{"formula": "monoclinic ordered SrS0.8Se0.2", "sg": "C2/m, monoclinic", "case": "P dopant on a S site (P_S) (site 2 of 2), 1 out of 12", "xc": "r2SCAN meta-GGA", "total spin moment ms of the cell [μ_B]": 1}
{"formula": "rhombohedral CrTi2Zr2N5", "sg": "R3m, rhombohedral", "case": "neutral Zr-on-Cr antisite (Zr_Cr), 40 atoms per supercell", "xc": "r2SCAN+rVV10", "remark": "doubtful", "total spin moment ms of the cell [μ_B]": 7.422}
{"formula": "zinc-blende BePo", "sg": "F-43m, cubic", "case": "neutral native Po interstitial (Po_i), 32 atoms per supercell", "xc": "LAK", "total spin moment ms of the cell [μ_B]": 2, "highest spin magnetic moment among all atomic sites [μ_B]": 0.542}
{"formula": "In2Pd", "case": "slab cut parallel to the (111) plane, thickness ≈ 7 Å, Zn substituted for the outermost In", "xc": "GGA-PBEsol", "computed energy gap [eV]": 0.00}
{"formula": "monoclinic NiMnSe3S", "sg": "Cm, monoclinic", "xc": "PBEsol+DMFT", "maximum dynamically screened moment of a d shell in the paramagnetic state [μ_B]": 2.867, "max. d-shell μ_inst [μ_B]": 3.163}
{"formula": "cubic Sn3La4", "sg": "I-43d, cubic", "xc": "HSE06 hybrid DFT", "formation enthalpy [eV/atom]": -0.94}
{"formula": "monoclinic Cu2Au3", "sg": "C2/m, monoclinic", "case": "(001) surface plane, 4.5 Å thick", "xc": "HSE06 hybrid DFT", "remark": "doubtful: the k-mesh, or the interpolation on it, may be too coarse", "density of electronic states g(E) within roughly 0.2 eV on either side of the Fermi level [states/eV per atom]": 0.209}
{"formula": "tetragonal Ca2K2PAs", "sg": "P4mm, tetragonal", "case": "neutral Ca monovacancy (V_Ca), 24 atoms per supercell", "xc": "r2SCAN+D3(BJ)-ATM", "total spin moment ms of the cell [μ_B]": 2, "highest spin magnetic moment among all atomic sites [μ_B]": 0.355}
{"formula": "Ti3Au3Zn3AlGa2", "sg": "P-1", "xc": "GGA-PBEsol", "polycrystalline longitudinal elastic wave velocity vl [km s⁻¹]": 4.697, "transverse wave speed cT in a polycrystalline solid [km s⁻¹]": 2.506, "θD from the mean sound velocity [K]": 335.4}
{"formula": "Pb2Sn4S3Se3", "sg": "P-3m1", "case": "(10-10) surface, 3.6 Å film", "xc": "HSE06 hybrid DFT", "remark": "doubtful: it includes the strain energy of another functional's geometry", "surface energy [J/m2]": 0.31}
{"formula": "monoclinic MoCr4V4", "sg": "Cm, monoclinic", "xc": "SevenNet-l3i5 (machine-learned potential)", "formation enthalpy [eV/atom]": -0.11}
{"formula": "orthorhombic Zn3Cd2S4Se", "sg": "Imm2, orthorhombic", "xc": "HISS", "computed energy gap [eV]": 2.75}